Calculated properties

Fe1 Mn1 Pt1 Ti1 (110) surface (No. 216), t_film = 4.2 Å by GGA-PBEsol (remark: doubtful) => net magnetic moment 0.71 μB per atom
Ni3Cu4 (C2/m), (001) surface, 15.6 Å film by GGA-PBEsol => net magnetic moment 0.09 μB per atom
MnPdPt3Zn3 (Pmmm) by r2SCAN+rVV10 => net magnetic moment 0.58 μB per atom
Ba1 Fe1 O6 Te1 (11-20) surface (No. 149), t_film = 10.2 Å by HISS => net magnetic moment 0.44 μB per atom
UAs (Pm-3m), (110) surface, 9.8 Å film by GGA-PBEsol => net magnetic moment 1.33 μB per atom
Mg2 Mn1 Ni3 (10-10) surface (No. 194), t_film = 12.7 Å by HSE => net magnetic moment 0.86 μB per atom
K1 O3 Pd1 Sm1 (100) surface (No. 12), t_film = 6.3 Å by PBEsol+SOC => net magnetic moment 0.83 μB per atom
Co2 Ni8 Pt1 (001) surface (No. 12), t_film = 10.7 Å by HISS (remark: doubtful: the cells may be in different spin or electronic states, so their differences needn't come from the stated change) => net magnetic moment 1.08 μB per atom
LaPdMnGe2 (I-4m2), (100) surface, 6.4 Å film by HSE => net magnetic moment 0.77 μB per atom
C2 Fe1 Sc1 (No. 129) by PBEsol+SOC => net magnetic moment 0.28 μB per atom
P2 S6 V1 (No. 146), atomically thin sheet, thickness 1 layer by HSE06+D3(BJ) => net magnetic moment 0.11 μB per atom
tungsten monoboride (WB), (100) slab, approx. thickness 10 Å, V instead of the outermost W by GGA-PBEsol => net magnetic moment 0.08 μB per atom
Ge1 Mn1 Y1, (001) slab, ~14 Å thick, indexed on the ordered crystal's axes, outermost Y replaced by Ga by HISS => net magnetic moment 1.34 μB per atom
Co1 Hf2 Ni6, (001) slab, ~12 Å thick, indexed on the ordered crystal's axes, outermost Ni replaced by Pt by r²SCAN => net magnetic moment 0.28 μB per atom
Co2AlSi (Fm-3m), (110) surface, 5.9 Å film by BEEF-vdW => net magnetic moment 0.01 μB per atom
GdBiO4 (P21/c), (001) surface, 11.6 Å film by GGA-PBEsol => net magnetic moment 1.17 μB per atom